DFT results

Compound	Space group	Theory	Bulk modulus K [GPa]
NaCaSbO4	P4122	r2SCAN	84
bismuth magnesium oxide Bi$_{2}$MgO$_{6}$	P321, #150	r2SCAN	145
rubidium chromium oxide Rb$_{3}$Cr$_{7}$O$_{12}$	C2/m, #12	r2SCAN	115
Li$_{2}$CdSiSe$_{4}$	Pmn2$_{1}$, #31	r2SCAN+rVV10	39
Ir$_{2}$Sn$_{4}$GeSi	P2$_{1}$, #4	r2SCAN	92
nickel thorium sulfide NiTh$_{2}$S$_{4}$	P2$_{1}$, #4	r2SCAN	81
ScMo3B8	Fmmm	r2SCAN	286
copper aluminum iridium oxide Cu$_{3}$Al$_{2}$IrO$_{6}$	C2/m, #12	r2SCAN+U	186
Cu$_{2}$CdSnTe$_{3}$Se	Cm, #8	r2SCAN+rVV10	54
scandium nickel platinum silicide Sc$_{6}$Ni$_{14}$PtSi$_{7}$	R3m, #160	r2SCAN	167
strontium zinc germanide SrZnGe	P6$_{3}$/mmc, #194	r2SCAN	51
Y$_{2}$Pd$_{4}$AlSn intermetallic	P4/mmm, #123	PBEsol	125
Co$_{4}$Al$_{2}$CAs	P4mm, #99	r2SCAN	175
copper magnesium oxide CuMg$_{4}$O$_{5}$	I4/m, #87	r2SCAN+rVV10	173
Ba$_{4}$Hf$_{2}$C$_{2}$O$_{7}$	P4/nmm, #129	r2SCAN	84
Ca6SnO8	Fm-3m	r2SCAN	108
scandium niobium gallium carbide Sc$_{2}$NbGaC$_{2}$	P6$_{3}$/mmc, #194	r2SCAN	138
IrAu7Zn8Sn8	P-42m	r2SCAN	91
Ba3ZrTi2N6	Pmmn	r2SCAN	110
terbium iridium silicide TbIrSi	Pnma, #62	PBEsol	155
Fe$_{3}$Zn intermetallic	P4$_{2}$/mcm, #132	r2SCAN	151
chromium titanium oxide Cr$_{2}$TiO$_{8}$	C2/m, #12	r2SCAN+rVV10	33
Sc$_{4}$Se$_{5}$S	F222, #22	r2SCAN+rVV10	56
Ca$_{4}$Al$_{2}$Si$_{2}$O$_{11}$	C2, #5	r2SCAN	153